* MgZnO2 (space group Pmc21), H on O's site, an ordered alloy, on the 2a site with 2 Mg + 2 Zn neighbours at a mean 1.98 Å: DD-RSH-CAM d_NN(H–Zn) at q = +1 2.03 Å, displacement of H from the lattice site in charge state +1 0.12 Å